First-principles data

ordered Sc₀.₂In₀.₈N (No. 87) | PET-MAD-S 1.6 (machine-learned potential) | volume per atom 12.3 A^3/atom
Sr₂Ni₂In₃Sn₃ (No. 5) | DFT (PBEsol) | electronic DOS in a window of about ±0.4 eV centered on the Fermi energy 0.428 states/eV per atom | G_VRH 24.70 GPa | VRH-averaged elastic modulus E 65.40 GPa | ω_max(Γ) of the simulation cell 237.1 cm^-1 | energy of mixing ΔE_mix (reference states: SrNiSn₃ and SrNiIn₃, both in space group I4mm) -15.66 meV per atom | ν_VRH 0.324
Y₃BiS₄Se₂ (No. 6) | PET-OMAD-S+D3(BJ) (machine-learned potential) | G_VRH 23.63 GPa | VRH-averaged elastic modulus E 60.24 GPa | ω_max(Γ) of the simulation cell 298.1 cm^-1 | energy of mixing ΔE_mix (reference states: Bi₂S₂Se and Y₂S₂Se, both in space group R3̄m) 14.39 meV per atom | ν_VRH 0.275
Sb₄O₄SeS (No. 6) | DFT-LDA | volume per atom 20.1 A^3/atom
AgCuCdSnSe₂S₂ (No. 1) | rev-vdW-DF2 (remark: doubtful: it includes the strain energy of another functional's geometry) | formation energy from the elements -0.38 eV per atom
CdSnAsSb (No. 160), with the lattice vectors of ZnSnAsSb | optB88-vdW | electronic DOS in a window of about ±0.2 eV centered on the Fermi energy 0.086 states/eV per atom
ordered Ga₀.₄Al₀.₆P₀.₄As₀.₆ (No. 160) | DFT (PBEsol) (remark: without LO-TO splitting) | highest optical phonon frequency at Γ 434 cm^-1
Zr₆WPt (No. 139), under uniaxial strain of -1.6% in the [110] direction | HSE06 hybrid DFT | lowest optical phonon frequency at Γ (imaginary shown as negative) 103.9 cm^-1
CdCu₆In (No. 187) | DFT (PBEsol) (remark: doubtful) | electronic DOS in a window of about ±0.2 eV centered on the Fermi energy 0.314 states/eV per atom
Ni₅Ag (No. 65) | r2SCAN meta-GGA (remark: without LO-TO splitting) | highest optical phonon frequency at Γ 267 cm^-1
ScS₂ (No. 12) | MS0 | volume per atom 20.0 A^3/atom
RhGaS (No. 31), +2% [010] uniaxial strain, lateral dimensions fixed | HISS | theoretical band-gap energy 1.09 eV